First-principles data

Calculations on trigonal Al₃Ga₂InP₆ (space group P3m1) with r2SCAN yield an E_form of -0.59 eV/atom.